Computed values

Crystal; Theory; Length of the newly formed Mn–O bond in the first product [Å]; First-product Mayer bond order for the newly created Mn–O bond; Hirshfeld charge q(Mn) in the first product [e]; H-C distance (new bond, second product) [Å]; Mayer bond order of the new H-C bond in the second product
gas-phase protolysis MnCp2 + CH3OH → Mn(CH3O)Cp + CpH; ωB97X-D3(BJ); 1.83; 0.83; 0.46; 1.11; 0.92